First-principles data

When atomic H adsorbed on β-Si3N4(10-10) carrying NH2 (4.5 per nm²) and NH (4.5 per nm²) (adsorbate density 0.76 nm^-2) is calculated with r²SCAN+rVV10 (remark: a self-trapped state could be lower), the nonlocal dispersion component of E_ads is -0.12 eV, the ΔZPVE upon adsorption is 0.33 eV and the ω_max of the adsorbate (harmonic) is 2961 cm^-1.

When HBr on clean Pt(111) (coverage 0.94 per nm², reacted: split into Br (on Pt) and H (on Pt), 1 Br-H bond opened) is calculated with r²SCAN+rVV10, the nonlocal dispersion component of E_ads is -0.29 eV.